DFT results

formula  system  theory  remark  In 1s XPS binding energy shift (initial-state approximation) referenced to the mean of all In sites in the defect-free film [eV]  In 1s binding energy shift in the initial-state approximation, relative to the same atom without the defect [eV]
a-InGaZnO4 at a low density of 5.24 g/cm³  In atom (bonded to 5 O; 3.65 Å from the defect) at an O vacancy holding one H (charge -1; as H on metal; the missing O was bonded to 2 In and 2 Zn; nearest metals Zn at 2.1 Å, In at 2.2 Å, In at 2.3 Å, Zn at 2.3 Å and Ga at 3.4 Å)  DFT-r2SCAN  not checked against measurements; a learned potential made the glass; it may ionize in a larger cell; metals trap two of the electrons, and in HSE06 such forms are almost never as stable as charge +1; without the cell's charged background, about 0.2 eV higher per unit of positive charge; with the core hole its sign may differ  -0.24  -0.08